Simulation summary

V2GeC (space group P63/mmc), (10-11) surface, ending in V over C and, on the other side, ending in Ge over V and C; r2SCAN; mean specific surface energy: 2.05 J/m²; mean direction-averaged surface stress (tensile positive): 2.4 N/m